Simulation summary

DFT (PBEsol) run on Ca₃Ag₂Zn [Cmmm] finished: incompressibility = 41 GPa
PET-OMat-S (machine-learned potential) run on ordered Ta₀.₅Nb₀.₅As₂ [P1] finished: incompressibility = 115 GPa
SevenNet-l3i5 (machine-learned potential) run on YHOS [P2₁/m] finished: incompressibility = 64 GPa
DFT (PBEsol) run on CoIn4 [Pm-3m] finished: incompressibility = 65 GPa
r2SCAN meta-GGA run on scandium(III) telluride [R3̄] finished: incompressibility = 40 GPa
rVV10 run on PtS₂Cl₂ [C2/m] finished: incompressibility = 40 GPa
DFT (PBEsol) run on CuCd₂AlSe₄ [I4̄] finished: incompressibility = 62 GPa
DFT (PBEsol) run on SbVO₄ [P2₁/c] (remark: not the ground state) finished: incompressibility = 202 GPa
SevenNet-l3i5 (machine-learned potential) run on La₃Sc₃As₂S [Cm] (remark: doubtful: the cells may differ in a second way, such as a distortion that only some of them made, so their differences needn't come from the stated change) finished: incompressibility = 54 GPa
PET-MAD-S 1.6+D3(BJ) (machine-learned potential) run on BrI [Cmcm] finished: incompressibility = 11 GPa
HSE06 hybrid DFT run on Hf2CS [R3m] finished: incompressibility = 186 GPa
PET-OMAD-S (machine-learned potential) run on CuPtSb [F-43m] finished: incompressibility = 124 GPa